{"compound": "NiCu3", "space_group": "Cmmm, No. 65", "system": "neutral Cu-site vacancy (V_Cu) (next to 10 Cu and 2 Ni), in the copper-rich limit, using a cell of 32 atoms", "method": "DFT-PBE", "remark": "doubtful: it includes the strain energy of another functional's geometry", "formation energy E_f [eV]": 1.13}
{"compound": "ordered Sn0.125Ge0.875", "space_group": "Amm2, No. 38", "system": "neutral Ge-site vacancy (V_Ge) (site 2 of 5), in the tin-rich limit, using a cell of 32 atoms", "method": "DFT-PBEsol", "formation energy E_f [eV]": 1.61}
{"compound": "ordered Ge0.5Si2.5N4", "space_group": "R-3m, No. 166", "system": "neutral Ge antisite on the Si site (Ge_Si) (6-fold site), relative to the pure elements, supercell of 28 atoms", "method": "AM05", "remark": "doubtful: it includes the strain energy of another functional's geometry", "formation energy E_f [eV]": 3.05}
{"compound": "AgCu4Al5", "space_group": "Cm, No. 8", "system": "neutral Cu-site vacancy (V_Cu) (next to 2 Ag, 7 Al and 3 Cu), relative to the pure elements, supercell of 30 atoms", "method": "DFT-PBEsol", "formation energy E_f [eV]": 0.82}
{"compound": "Al2S3", "space_group": "Cc", "system": "neutral Cu interstitial, 30-atom cell, S-rich", "method": "PET-OMat-S (machine-learned potential)", "formation energy E_f [eV]": 0.49}
{"compound": "rhombohedral Bi", "space_group": "R-3m", "system": "neutral Bi vacancy, 32-atom cell, from the pure elements", "method": "DFT-PBE", "formation energy E_f [eV]": 1.36, "observed": "Bi (rhombohedral, R-3m): vacancy formation energy 0.35 eV"}
{"compound": "ordered Sn0.25Si0.25Ge0.5", "space_group": "P3m1, No. 156", "system": "neutral Ge antisite on the Sn site (Ge_Sn) (next to 4 Ge), relative to the pure elements, supercell of 32 atoms", "method": "DFT-PBE", "formation energy E_f [eV]": -0.18}
{"compound": "Cr3Si-type Nb3Pt", "system": "neutral Nb antisite on the Pt site (Nb_Pt), in the platinum-rich limit, using a cell of 32 atoms", "method": "DFT-r2SCAN", "remark": "doubtful: it includes the strain energy of another functional's geometry", "formation energy E_f [eV]": 2.06}
{"compound": "ordered AlP0.5As0.5", "space_group": "R3m, No. 160", "system": "neutral Al antisite on the As site (Al_As), biaxially strained by +1.2% in the (0001) plane ({111} in cubic notation), cell of 28 atoms, elemental reference states", "method": "DFT-PBEsol", "formation energy E_f [eV]": 3.94}
{"compound": "AlGaO3", "space_group": "P-1", "system": "neutral O vacancy (4-fold site), 30-atom cell, from the pure elements", "method": "MACE-MPA-0 (machine-learned potential)", "formation energy E_f [eV]": 5.16}
{"compound": "Hf2ZrTiO8", "space_group": "Pm, No. 6", "system": "neutral O-site vacancy (V_O) (next to 2 Hf and 1 Ti), relative to the pure elements, supercell of 24 atoms", "method": "RPBE", "remark": "doubtful: it includes the strain energy of another functional's geometry", "formation energy E_f [eV]": 4.77}
{"compound": "C15 HfZn2", "system": "neutral B interstitial defect (B_i), in the zinc-rich limit, using a cell of 24 atoms", "method": "DFT-r2SCAN", "formation energy E_f [eV]": 1.32}